DFT results

With DFT-LDA, we obtain for Pd substituting for Ni (site 2 of 4) in IrCo5Ni4 [P3m1] (25% Pd) (remark: doubtful) an average DOS within approximately ±0.4 eV of the Fermi level of 1.442 states/eV per atom, a degree of spin polarisation around E_F of -13.83 %, a total spin moment per cell of 7.297 Bohr magnetons and a highest spin moment of any atom of 1.758 Bohr magnetons. Calculations on ordered Ta0.9375Nb0.0625 [Cmmm, orthorhombic] with GGA-PBEsol yield an average DOS within approximately ±0.4 eV of the Fermi level of 1.331 states/eV per atom. Calculations on neutral S_Se in NbSnS2Se2 [P-3m1, trigonal] (24-atom simulation cell) with HSE12s yield an average DOS within approximately ±0.4 eV of the Fermi level of 0.259 states/eV per atom. Calculations on intermetallic LaRh2Cu4 [I4/mmm, tetragonal] with r²SCAN+D3(BJ)+SOC yield an average DOS within approximately ±0.4 eV of the Fermi level of 0.708 states/eV per atom. With HSE06 hybrid DFT, we obtain for Cu_Si in barium disilicide [P6/mmm, hexagonal] (1/24 substitution) (remark: doubtful: the cells may differ in a second way, such as a distortion that only some of them made, so their differences needn't come from the stated change) an average DOS within approximately ±0.4 eV of the Fermi level of 0.359 states/eV per atom. With GGA-PBEsol, we obtain for In4N3P [P3m1, trigonal] an average DOS within approximately ±0.4 eV of the Fermi level of 0.087 states/eV per atom. Calculations on a neutral Sb-on-Ni antisite (site 1 of 2) in Ni6InSb [P-6m2] (24-atom cell) with r²SCAN+rVV10 yield an average DOS within approximately ±0.4 eV of the Fermi level of 0.692 states/eV per atom. Calculations on neutral v_Fe in LiSr4Fe3O12 (lithium strontium iron oxide) [Im-3m, cubic] (40-atom simulation cell) with r²SCAN+rVV10 yield an average DOS within approximately ±0.4 eV of the Fermi level of 0.402 states/eV per atom, a degree of spin polarisation around E_F of -37.24 %, a total spin moment per cell of 17.68 Bohr magnetons and a highest spin moment of any atom of 2.611 Bohr magnetons. Calculations on In_Sr in Sr2Cu3O5 (strontium copper oxide) [Cmmm, orthorhombic] (1/8 substitution) with SOGGA yield an average DOS within approximately ±0.4 eV of the Fermi level of 0.268 states/eV per atom. Calculations on neutral v_Si (next to 2 Ir and 7 Ti) in Ti3Ir2Si3 (titanium iridium silicide) [Cmcm, orthorhombic] (48-atom simulation cell) with GGA-PBEsol yield an average DOS within approximately ±0.4 eV of the Fermi level of 0.675 states/eV per atom. Calculations on neutral v_Bi in intermetallic AgInBi [F-43m, cubic] (24-atom simulation cell) with optB88-vdW yield an average DOS within approximately ±0.4 eV of the Fermi level of 0.506 states/eV per atom. Calculations on Fe substituting for Ni (site 3 of 4) in CaY3Ni8 [Cm] (1 in 24) with DFT-LDA yield an average DOS within approximately ±0.4 eV of the Fermi level of 0.788 states/eV per atom, a degree of spin polarisation around E_F of -10.71 %, a total spin moment per cell of 3.174 Bohr magnetons and a highest spin moment of any atom of 2.471 Bohr magnetons. Calculations on Cd_Fe in hexagonal Fe3Sn (1/18 substitution) with r²SCAN+rVV10 yield an average DOS within approximately ±0.4 eV of the Fermi level of 0.535 states/eV per atom, a degree of spin polarisation around E_F of -34.05 %, a total spin moment per cell of 45.51 Bohr magnetons and a highest spin moment of any atom of 2.829 Bohr magnetons. Calculations on Se_P in Y2Rh5P2 (yttrium rhodium phosphide) [P4/mmm, tetragonal] (1/8 substitution) with r2SCAN meta-GGA yield an average DOS within approximately ±0.4 eV of the Fermi level of 0.435 states/eV per atom. Calculations on C_B in Ti2TaB6 (titanium tantalum boride) [P6/mmm, hexagonal] (1/18 substitution) with GGA-PBEsol yield an average DOS within approximately ±0.4 eV of the Fermi level of 0.239 states/eV per atom. With r2SCAN meta-GGA, we obtain for a neutral Nb vacancy in K2NbSnO6 [Fm-3m] (40-atom cell) an average DOS within approximately ±0.4 eV of the Fermi level of 0.826 states/eV per atom. Calculations on CaTi2O4 (calcium titanium oxide) [Cmcm, orthorhombic] with GFN1-xTB (tight binding) yield an average DOS within approximately ±0.4 eV of the Fermi level of 0.852 states/eV per atom. With HSE06 hybrid DFT, we obtain for intermetallic SrZn2Al6 [P4/mmm, tetragonal] (remark: doubtful) an average DOS within approximately ±0.4 eV of the Fermi level of 0.347 states/eV per atom. Calculations on Fe_Rh in Rh2CuGe (rhodium copper germanide) [Fm-3m, cubic] (1/16 substitution) with HISS (remark: doubtful) yield an average DOS within approximately ±0.4 eV of the Fermi level of 0.205 states/eV per atom. With GGA-PBEsol, we obtain for C_N in HfZrN (hafnium zirconium nitride) [P3m1, trigonal] (1/9 substitution) an average DOS within approximately ±0.4 eV of the Fermi level of 0.755 states/eV per atom. Calculations on Ge7C5 [Cm] with vdW-DF3-opt2 (remark: doubtful) yield an average DOS within approximately ±0.4 eV of the Fermi level of 0.130 states/eV per atom. With r²SCAN-L, we obtain for ε-tantalum nitride [P-62m, hexagonal] an average DOS within approximately ±0.4 eV of the Fermi level of 0.103 states/eV per atom. With HSE06 hybrid DFT, we obtain for neutral Pt_Mg in MgPt2Si2 (magnesium platinum silicide) [C2/m, monoclinic] (30-atom simulation cell) an average DOS within approximately ±0.4 eV of the Fermi level of 0.238 states/eV per atom. With BEEF-vdW, we obtain for Ir substituting for Nb in a sheet of PdNb2Te6 (1 in 6) an average DOS within approximately ±0.4 eV of the Fermi level of 0.340 states/eV per atom.